α-Al2O3 in R-3c, interstitial H next to interstitial O, charge -1, C1 symmetry, atom: the defect's H, with 1 O as neighbours / r²SCAN / on-site force constant along the stiffest axis (all other atoms fixed): 32.3 eV/Å² / second-largest eigenvalue of the single-atom Hessian (all other atoms frozen): 5.59 eV/Å² / lowest eigenvalue of the single-atom Hessian (all other atoms frozen): 3.14 eV/Å² / harmonic ZPE(H) − ZPE(D): 90 meV
La7Rh3 in P6_3mc, no. 186, r2SCAN-optimized geometry / LAK / Fermi velocity averaged over the Fermi surface: 2.23 ×10⁵ m/s
surface reaction CH2NH_ads → CH2_ads + NH_ads over Mo(110) / r2SCAN+rVV10//rev-vdW-DF2 (remark: the same calculation in rev-vdW-DF2 missed its lab check) / activation energy from the adsorbed reactant: 0.76 eV / E_a,app (from the gas-phase reactant): -2.16 eV
aqueous species Zn(H2PO4)(H2O)5⁺, octahedral, singlet, ligand bound by 1 phosphoryl O, protonated at phosphoryl O ×2; ligand, in any protonation state: phosphate / ωB97M-V/SMD//B3LYP-D4 with no outer waters / E_HOMO: -10.862 eV / LUMO energy level (E_LUMO, potentially a diffuse state): 0.365 eV / implicit-solvent free energy of solvation: -397.9 kJ mol⁻¹ / magnitude of the dipole moment with the center of mass as origin: 17.28 D
Si(CH3)(OCH(CH2N(CH3)2)(CH3)) adsorbed on Cu(111) / rev-vdW-DF2 / net Bader charge of the adsorbate: 0.22 e / work function shift on adsorption at 1 adsorbate per 0.9 nm²: -1.19 eV / upper end of the adsorbate's harmonic vibrational spectrum: 3073 1/cm
HF attack on a Ge(OH)F2-OGe(OH)3 cluster representing GeO2 with Ge–O bond rupture in aqueous medium, extra explicit waters: 3, etchant: 1 M, mechanism: associative / ωB97M-V/SMD//B3LYP-D4 (remark: this method missed its lab check; the change with temperature is unreliable) / Δ‡G at 80 °C (greatest increase from the reactants or any preceding local minimum, counting those off the path): 43.7 kJ mol⁻¹ / log10(k_Eyring/s⁻¹) per bond at 80 °C with 1 mol/L etchant: 6.4
low-density a-InGaZnO4 model with ρ = 5.53 g·cm⁻³, O atom (neighbours Ga at 1.80 Å (which has 4 O), Zn at 1.91 Å (4 O), Zn at 2.01 Å (4 O), Zn at 2.33 Å (4 O); 2.69 Å from the defect) at interstitial H (charge -1; as H on metal; nearest metals Zn at 1.7 Å, Zn at 1.9 Å, Zn at 2.1 Å, Ga at 2.7 Å and Zn at 2.7 Å) / LAK ΔSCF on r2SCAN geometries (remark: not checked against measurements; a learned potential made the glass; usually not the lowest form at this charge; without the cell's charged background, about 0.2 eV higher per unit of positive charge) / O 1s core-level shift (CLS) from the mean O binding energy in the pristine film: -0.43 eV
amorphous-phase Al3O3N, one Ar atom, most favorable site in one cell, center to nearest glass atom 1.54 Å before insertion, shortest contact after insertion 2.74 Å for Ar–O, no thermal motion / r2SCAN+rVV10 (remark: a learned potential made the glass; bonds of the glass change) / net charge on the Ar atom by Bader partitioning: -0.05 e / maximum displacement d_max of any glass atom: 1.35 angstrom / host strain energy: 0.71 eV / residual strain energy E_strain after removing the gas: 0.47 eV
clean Ir(111) surface, B atom (in BCl2; bonded to 2 Cl, and to Ir of the surface) of reacted BCl3 (split into BCl2 (on Ir) and Cl (on Ir)), adsorbed at an areal density of 0.98/nm² / r2SCAN ΔSCF on r2SCAN+rVV10 geometries (remark: its lab check passed, but had no case like this; other products may be lower) / B 1s BE (vs. E_F, one-point calibration to experiment): 190.48 eV
diamond cubic Si in Fd-3m, no. 227, vacancy-Al pair (V_Si–Al_Si), charge 0, spin 1/2, about C2h symmetry, nucleus: Si with 4 Si at 2.34 to 2.36 Å, 2.36 Å from the atom with the most spin, mean of 4 alike / HSE (remark: sensitive to the k-mesh) / net spin within the atom's Voronoi cell: 0.018 electrons / l = 1 component of the spin population in the atom's PAW sphere: 0.005 electrons / integrated d spin density inside the atomic PAW sphere: 0.002 electrons
second transition structure along the aqueous reaction pathway for water-induced In–P scission in InP modeled as an In(OH)2(H2O)-PH2 cluster, 1 further explicit water, in pure water, hydrolysis; at this point: In-P breaks / B3LYP-D4/C-PCM / In–P distance to the leaving group: 3.788 angstrom / unsigned wavenumber of the imaginary mode: 51 1/cm
bixbyite-type In2O3(111) with 3.4 HCl per nm² adsorbed on the clean surface, removal of one surface atom as InCl3(g), 1.78 nm² surface cell / rev-vdW-DF2//r2SCAN+rVV10 (remark: not checked against measurements; an upper bound) / E_removal (easiest site found, any ligands from the surface): 3.31 eV
methylated amorphous SiO2 with 2.8 × 10¹⁴ Si-CH3/cm² and 1.4 × 10¹⁴ OH/cm² (SiOCH model), reaction [C4H12NSi]* + RuCpEt(CO)2 → [C4H12NSi]Ru(C5H5)Et(CO)* + CO (RuCpEt(CO)2 = dicarbonyl(cyclopentadienyl)(ethyl)ruthenium) at a full inhibitor layer of bis(dimethylamino)dimethylsilane (bound by SiMe2(NMe2)2 + H* → SiC4H12N* + C2H7N; 0.7 per nm²), 1.45 nm² supercell / HSE06-D3(BJ)//r2SCAN+rVV10 (remark: not checked against measurements; one patch of a glass that a learned potential made; the slab may have a lower form) / reaction energy from the separated reactants to the adsorbed products: 1.19 eV / energy of the separated products relative to the separated reactants: 1.20 eV
the gas-phase addition MoO2Cl2 + NH3 → Mo(NH2O)(OH)Cl2 / r2SCAN-D4//ωB97X-D3(BJ) (remark: not checked against measurements; spin-contaminated; part of the path wasn't followed, so the barrier may be higher) / TS enthalpy at 298 K relative to separated reactants (singlet pathway, step 2 of 2): 341.4 kJ mol⁻¹
one Cd atom on free-standing graphene with a divacancy whose 4 rim atoms each carry one H / HSE06+rVV10 on r2SCAN+rVV10 geometries (remark: the same calculation in r2SCAN+rVV10 missed its lab check) / −ΔE_ads at the most stable site, relative to the free atom: 0.21 eV / saddle-point energy for passing through, measured from the free-atom limit: 3.84 eV / energy at the global minimum site vs. adatom on the pristine sheet: -0.03 eV / transition-state energy for passing through the sheet, relative to an adatom on the pristine sheet: 4.01 eV
(Y, F) co-doped rutile TiO2 with 1 Y replacing Ti and 1 F replacing O in 8 formula units, most stable configuration found, fully relaxed cell, monoclinic Cm, parent rutile axes with a ≤ b, monodomain, constant strain, T = 0 K / GGA-PBEsol (remark: the same calculation in r2SCAN+rVV10 missed its lab check; undoped rutile TiO2 comes out much too soft) / min. principal dielectric constant (static): 24.7 / middle principal value of the diagonalised static permittivity tensor: 61.3 / largest principal static dielectric constant: 97.2
thermal ALD cycle Ru3(CO)12/purge/O3/purge/H2/purge for Ru growth on Ru(0001), doses: 10 Pa for 2 s then 100 Pa for 10 s then 100 Pa for 10 s, with 5 s purges / a mean-field microkinetic model on optB88-vdW//rev-vdW-DF2 (worse than guessing on published processes) (remark: this model missed its lab check; the model has no sink for the precursor's carbon, so any that stays limits growth; no sign that the precursor is stable) / atomic layer deposition window, upper temperature (scanned 50–400 °C): 75 °C
gaseous Mo(CO)6⁻, anion of: hexacarbonylmolybdenum / ωB97M-V//ωB97X-D3(BJ) / spin multiplicity of the ground state: 2
wurtzite BeO in P6_3mc, no. 186, In incorporated on the Be sublattice (In_Be), q = +1, w/o free-carrier scattering, directional avg. / HSE06 (partly with r2SCAN force constants) + T-matrix and Boltzmann transport (remark: the same calculation in r2SCAN missed its lab check on dopants that give free carriers; the defect's scattering is probably a little low; from a small supercell, whose images affect the defect strongly) / κ_L at 300 K with 1 × 10¹⁷ defects/cm³: 381 W/m-K / κ_L at 300 K with 1 × 10¹⁸ defects/cm³: 371 W/m-K / lattice thermal conductivity at 300 K for a defect concentration of 1 × 10¹⁹ cm⁻³: 317 W/m-K / 300 K lattice thermal conductivity at a defect density of 1E20 cm-3: 156 W/m-K / lattice thermal conductivity at 300 K for a defect concentration of 1 × 10²¹ cm⁻³: 35.1 W/m-K
a free-standing (101) film of 5 cation layers cut from tetragonal (P42/nmc) HfO2, indexed on a 3.6 × 3.6 × 5.2 Å cell, with 3 NH3 taken up on each face per 45 Å² cell / r2SCAN+rVV10 (remark: not checked against measurements; it may have no barrier to the lower form; only metastable) / average M–NH3 bond length for surface NH3 coordinated to 1 cation: 2.38 angstrom / net Bader charge averaged over surface NH3 units each bonded to 1 metal ion: 0.03 e / ⟨M–O⟩ bond length of 2-coordinated surface O atoms: 2.04 angstrom / average Bader charge of 2-fold coordinated surface O: -1.30 e / ⟨M–O⟩ bond length of 3-coordinated surface O atoms: 2.11 angstrom / average Bader charge of 3-fold coordinated surface O: -1.33 e
SiC (polytype 4H, P63mc) with 7.6×10²⁰ cm⁻³ of Sn impurities at 1.56% occupancy of the C sublattice, periodically repeated neutral dopants, h site coordinated by 4 Si, r2SCAN lattice constants of the pristine host, site symmetry 3m, no SOC / HSE06 on r2SCAN geometries (remark: not checked against measurements; another form is close in energy, and other methods may prefer it) / energy shift upon doping of the lowest component of the split valence band maximum: -0.147 eV / spectral weight (SW) of the lowest of the levels split from the top of the valence band: 80 % / shift caused by doping in the second lowest of the levels split from the top of the valence band: 1.003 eV / share of the valence-band-edge spectral weight in the second-lowest split level: 16 %
amorphous Ga2O3, Ga atom (bonded to 4 O at 1.82 to 1.87 Å) (the 3rd highest in coupling of 3 such), defect-free, quenched sample 2 / r²SCAN (remark: such values missed their lab check; a learned potential made the glass) / ⁷¹Ga quadrupolar coupling constant C_Q: -16.1 MHz / EFG tensor asymmetry: 0.81
OH adsorption on diamond(100)-(2 × 1) with both dimer atoms each bearing one H, coverage 0.99 per nm², reacted: OH2 (with H from the surface, unbound) / r2SCAN+rVV10 / E_ads,nl (nonlocal dispersion part of the adsorption energy): -0.07 eV
(001)Ge/HfO2 structure, model's 2 Ge atoms bonded to three Ge and one H in the Ge in a stack / PBEsol on HSE06 geometries (remark: atoms' shifts narrowly missed their lab check; one small model of the interface) / mean initial-state Ge 2p BE shift vs. the mean line inside the Ge: -0.26 eV / minimum Ge 2p binding-energy shift in the initial-state approximation, referenced to the mean line inside the germanium: -0.42 eV / maximum initial-state Ge 2p CLS with respect to the Ge-interior average: -0.09 eV